DFT results

When the (010) surface of Al2InGa3Sb6 [Cm] (6.6 Å film) is calculated with LAK (remark: doubtful: it includes the strain energy of another functional's geometry), the surface energy is 0.6 J/m².

When the Au2 Cu5 (100) surface [#12] (t_film = 8.7 Å) is calculated with EAM (force field), the surface energy is 1.7 J/m².

When WCoSi4 [P4/mmm] is calculated with PBE, the density of states within about 0.4 eV of the Fermi level is 0.295 states/eV per atom.

We ran PBE on Pd1 Ru1 Si4 [#166] and found that its volume is 16 Å³ per atom.

When oxygen at the nitrogen position (O_N) (next to 4 Hf and 2 Zr) in Hf3 N4 Zr1 [#221] (on 1 of 16 sublattice sites) is calculated with PBEsol, the density of states within about 0.4 eV of the Fermi level is 0.295 states/eV per atom.

When N substituting for O (site 1 of 5) in In2PO5 [P-1] (1 in 20) is calculated with revPBE+D3(BJ), the net spin moment of the cell is 1 μB and the largest spin moment on one atom is 0.560 μB.

We ran r2SCAN on the (10-10) surface of ZrVN2 [R-3m] (3.6 Å film) and found that its surface energy is 2.1 J/m².

We ran LDA on the Al1 In1 Sb2 (11-20) surface [#160] (t_film = 11.4 Å) and found that its theoretical band gap is 0.6 eV.

We ran r2SCAN on Mg5 O6 Zn1 [#12] and found that its lattice constant a is 15.46 Å, its lattice constant b is 2.977 Å, its lattice constant c is 5.154 Å and its β of the conventional cell is 109.5 °.

When Ge1 N4 Si2 [#6] is calculated with GFN1-xTB (tight binding) (remark: doubtful), the mean electron effective mass is 1.32 electron masses.

When Al2 Co1 Ni1 [#51] is calculated with r2SCAN, the density of states within about 0.2 eV of the Fermi level is 0.529 states/eV per atom.

Measurements on Au (Fm-3m) find a plasma energy of 9 eV (Drude, interband term separate). We ran PBEsol on fcc gold and found that its density of states within about 0.4 eV of the Fermi level is 0.321 states/eV per atom, its Drude plasma energy (mean over directions) is 8.935 eV and its resistivity times mean free path, ρλ (mean over directions) is 8.353 10⁻¹⁶ Ω m².

When the Ir1 Ru1 (11-20) surface [#166] (t_film = 8.0 Å) is calculated with PBE (remark: doubtful), the density of states within about 0.2 eV of the Fermi level is 1.285 states/eV per atom.

We ran PBEsol on the wurtzite aluminium antimonide (10-10) surface [#186] (t_film = 11.3 Å) and found that its surface energy is 0.5 J/m².

We ran PBE on copper at the manganese position (Cu_Mn) (next to 4 Ni and 8 Pd) in Mn2 Ni3 Pd3 [#115] (on 1 of 8 sublattice sites) and found that its substitution energy is 0.6 eV.

As measured, CuO (tenorite, C2/c) has a formation enthalpy of -157.3 kJ/mol, or -0.8152 eV/atom (298 K). When CuO [P42/mmc] is calculated with PBEsol, the formation energy is -0.6 eV per atom.

We ran PBE on the (111) face of platinum (Pt) [#225] (t_film = 20.6 Å) and found that its mean distance to the nearest neighbour is 2.799 Å, its distance between the film's outermost nuclei is 18.32 Å and its shortest distance between two atoms is 2.796 Å.

We ran PBE on a (010) film of SiCO4 (about 8 Å thick (on the ordered crystal's own axes), with Se for the outermost O) and found that its electron affinity is 3.6 eV.

When titanium orthosilicate (TiSiO4) [#216] is calculated with PBEsol, the elastic Debye temperature is 456.3 K.

We ran r2SCAN on Sb substituting for Si (site 1 of 2) in 4H-SiC [P63mc] (1 in 16) and found that its substitution energy is 5.2 eV.

When the (11-20) surface of wurtzite MgTe [P63mc] (9.1 Å film) is calculated with r2SCAN, the electron affinity is 2.8 eV.

When bismuth at the indium position (Bi_In) (site 3 of 3) in Al2 As6 Ga1 In3 [#156] (on 1 of 9 sublattice sites) is calculated with LDA, the theoretical gap between filled and empty levels is 0.000 eV.

We ran PBE on the K1 Sb1 (010) surface [#14] (t_film = 7.1 Å) and found that its surface energy is 0.3 J/m².

We ran PBE on the Ga1 N4 Sc3 (100) surface [#139] (t_film = 4.5 Å) and found that its electron affinity is 2.4 eV.